PbLaO2Cl [P21/m] by DFT (r2SCAN) → mean Bader effective charge QB of Pb 1.31 e, mean Bader effective charge QB of La 2.11 e, mean Bader effective charge QB of O -1.31 e, mean Bader effective charge QB of Cl -0.81 e